{"formula": "Mg-Si co-doped h-BN-like AlN (8.33% Mg, 8.33% Si of cation sites), constrained to be planar", "case": "in-plane cell vectors of the wurtzite phase's (0001) plane scaled by -1% biaxial strain, one special quasi-random Al₄₀Mg₄Si₄N₄₈ cell", "xc": "DFT-r2SCAN", "remark": "not checked against measurements", "energy relative to the wurtzite film [meV per formula unit]": 503.0}
{"formula": "Ca-Hf co-doped h-BN-like GaN (8.33% Ca, 8.33% Hf of cation sites), constrained to be planar", "case": "in-plane cell vectors of the wurtzite phase's (0001) plane scaled by -2% biaxial strain, one special quasi-random Ga₄₀Ca₄Hf₄N₄₈ cell", "xc": "DFT (LDA)", "remark": "not checked against measurements", "energy relative to the wurtzite film [meV per formula unit]": 540.3}
{"formula": "h-BN-like ZnO with 25% Cd substitution on the cation sublattice, layers constrained to be planar", "case": "in-plane cell vectors of the wurtzite phase's (0001) plane scaled by +2% biaxial strain, one special quasi-random Zn₃₆Cd₁₂O₄₈ cell", "xc": "r2SCAN+rVV10", "remark": "not checked against measurements", "energy relative to the wurtzite film [meV per formula unit]": 136.2}
{"formula": "Ca-Zr co-doped h-BN-like AlN (8.33% Ca, 8.33% Zr of cation sites), constrained to be planar", "case": "in-plane cell vectors of the wurtzite phase's (0001) plane scaled by +3% biaxial strain, one special quasi-random Al₄₀Ca₄Zr₄N₄₈ cell", "xc": "r2SCAN+rVV10", "remark": "not checked against measurements", "energy relative to the wurtzite film [meV per formula unit]": 181.4}
{"formula": "h-BN-like GaN with 16.7% In substitution on the cation sublattice, layers constrained to be planar", "case": "in-plane cell vectors of the wurtzite phase's (0001) plane scaled by -2% biaxial strain, one special quasi-random Ga₄₀In₈N₄₈ cell", "xc": "DFT (LDA)", "remark": "not checked against measurements", "energy relative to the wurtzite film [meV per formula unit]": 647.8}
{"formula": "h-BN-like AlN with 8.33% Y substitution on the cation sublattice, layers constrained to be planar", "case": "in-plane cell vectors of the wurtzite phase's (0001) plane scaled by +1% biaxial strain, one special quasi-random Al₄₄Y₄N₄₈ cell", "xc": "HSE06 on r2SCAN+rVV10 geometries", "remark": "not checked against measurements", "energy relative to the wurtzite film [meV per formula unit]": 331.4}
{"formula": "Zn-Hf co-doped h-BN-like AlN (16.7% Zn, 16.7% Hf of cation sites), constrained to be planar", "case": "in-plane cell vectors of the wurtzite phase's (0001) plane scaled by +2% biaxial strain, one special quasi-random Al₃₂Zn₈Hf₈N₄₈ cell", "xc": "DFT (LDA)", "remark": "not checked against measurements", "energy relative to the wurtzite film [meV per formula unit]": 170.6}
{"formula": "layered hexagonal (held flat) AlN with Ca on 8.33% of the cation sites and Hf on 8.33% of the cation sites", "case": "clamped to the wurtzite phase's (0001) plane at -2% biaxial strain, one quasi-random Al40Ca4Hf4N48 cell", "xc": "DFT-r2SCAN", "remark": "not checked against measurements", "energy relative to the wurtzite film [meV per formula unit]": 514.4}
{"formula": "Ca-Si co-doped h-BN-like GaN (16.7% Ca, 16.7% Si of cation sites), constrained to be planar", "case": "in-plane cell vectors of the wurtzite phase's (0001) plane scaled by 0% biaxial strain, one special quasi-random Ga₃₂Ca₈Si₈N₄₈ cell", "xc": "DFT (LDA)", "remark": "not checked against measurements", "energy relative to the wurtzite film [meV per formula unit]": 487.9}
{"formula": "layered hexagonal (held flat) Al0.75Sc0.25N with Hf on 6.25% of the cation sites and compensating vacancies on 2.08% of the cation sites", "case": "clamped to the wurtzite phase's (0001) plane at +1% biaxial strain, one quasi-random Al32Sc12Hf3N48 cell", "xc": "DFT (LDA)", "remark": "not checked against measurements", "energy relative to the wurtzite film [meV per formula unit]": 101.7}
{"formula": "layered hexagonal (held flat) GaN with Mg on 8.33% of the cation sites and Hf on 8.33% of the cation sites", "case": "clamped to the wurtzite phase's (0001) plane at -2% biaxial strain, one quasi-random Ga40Mg4Hf4N48 cell", "xc": "r2SCAN+rVV10", "remark": "not checked against measurements", "energy relative to the wurtzite film [meV per formula unit]": 551.0}
{"formula": "layered hexagonal (held flat) ZnO with Cd on 8.33% of the cation sites", "case": "clamped to the wurtzite phase's (0001) plane at +3% biaxial strain, one quasi-random Zn44Cd4O48 cell", "xc": "DFT-r2SCAN", "remark": "not checked against measurements", "energy relative to the wurtzite film [meV per formula unit]": 112.0}
{"formula": "Mg-Zr co-doped h-BN-like AlN (8.33% Mg, 8.33% Zr of cation sites), constrained to be planar", "case": "in-plane cell vectors of the wurtzite phase's (0001) plane scaled by +3% biaxial strain, one special quasi-random Al₄₀Mg₄Zr₄N₄₈ cell", "xc": "HSE06 on r2SCAN+rVV10 geometries", "remark": "not checked against measurements", "energy relative to the wurtzite film [meV per formula unit]": 133.7}
{"formula": "Mg-Ti co-doped h-BN-like AlN (8.33% Mg, 8.33% Ti of cation sites), constrained to be planar", "case": "in-plane cell vectors of the wurtzite phase's (0001) plane scaled by -1% biaxial strain, one special quasi-random Al₄₀Mg₄Ti₄N₄₈ cell", "xc": "HSE06 on r2SCAN+rVV10 geometries", "remark": "not checked against measurements", "energy relative to the wurtzite film [meV per formula unit]": 391.1}
{"formula": "silicon-doped, cation-deficient Al₀.₇₅Sc₀.₂₅N, hexagonal BN-like polymorph with planarity enforced, 6.25% dopant and 2.08% compensating vacancies on cation sites", "case": "in-plane cell vectors of the wurtzite phase's (0001) plane scaled by -2% biaxial strain, one special quasi-random Al₃₂Sc₁₂Si₃N₄₈ cell", "xc": "DFT (LDA)", "remark": "not checked against measurements", "energy relative to the wurtzite film [meV per formula unit]": 379.8}
{"formula": "Ca-Si co-doped h-BN-like AlN (16.7% Ca, 16.7% Si of cation sites), constrained to be planar", "case": "in-plane cell vectors of the wurtzite phase's (0001) plane scaled by -1% biaxial strain, one special quasi-random Al₃₂Ca₈Si₈N₄₈ cell", "xc": "DFT-PBEsol", "remark": "not checked against measurements", "energy relative to the wurtzite film [meV per formula unit]": 497.5}
{"formula": "Mg-Si co-doped h-BN-like GaN (8.33% Mg, 8.33% Si of cation sites), constrained to be planar", "case": "in-plane cell vectors of the wurtzite phase's (0001) plane scaled by 0% biaxial strain, one special quasi-random Ga₄₀Mg₄Si₄N₄₈ cell", "xc": "DFT-r2SCAN", "remark": "not checked against measurements", "energy relative to the wurtzite film [meV per formula unit]": 538.5}
{"formula": "layered hexagonal (held flat) AlN with Mg on 16.7% of the cation sites and Si on 16.7% of the cation sites", "case": "clamped to the wurtzite phase's (0001) plane at +3% biaxial strain, one quasi-random Al32Mg8Si8N48 cell", "xc": "DFT (LDA)", "remark": "not checked against measurements", "energy relative to the wurtzite film [meV per formula unit]": 200.0}
{"formula": "Zn-Zr co-doped h-BN-like AlN (8.33% Zn, 8.33% Zr of cation sites), constrained to be planar", "case": "in-plane cell vectors of the wurtzite phase's (0001) plane scaled by +2% biaxial strain, one special quasi-random Al₄₀Zn₄Zr₄N₄₈ cell", "xc": "DFT-PBEsol", "remark": "not checked against measurements", "energy relative to the wurtzite film [meV per formula unit]": 197.1}